Computed values

DFT (PBEsol) gives Mg2H4MoWO10 [P1] (remark: doubtful: it includes the strain energy of another functional's geometry) a ΔH_mix relative to MgH₂MoO₅ (P1̄) and MgH₂WO₅ (P1̄) of 0.059 meV/atom.